{"compound": "CaVO2", "space_group": "R-3m", "system": "start: r²SCAN", "method": "DFT (r2SCAN)", "E_g (r2SCAN starting point of G0W0) [eV]": 2.01}
{"compound": "NiV2O6", "space_group": "C2/c", "system": "start: r²SCAN", "method": "DFT (r2SCAN)", "E_g (r2SCAN starting point of G0W0) [eV]": 2.30}
{"compound": "NiHfF7", "space_group": "P2_1", "system": "start: r²SCAN", "method": "DFT (r2SCAN)", "E_g (r2SCAN starting point of G0W0) [eV]": 0.75}
{"compound": "PbMn2O6", "space_group": "P-31m", "system": "start: r²SCAN", "method": "DFT (r2SCAN)", "E_g (r2SCAN starting point of G0W0) [eV]": 0.99}
{"compound": "Zn2Fe3RhO8", "space_group": "R-3m", "system": "start: r²SCAN", "method": "DFT (r2SCAN)", "E_g (r2SCAN starting point of G0W0) [eV]": 0.73}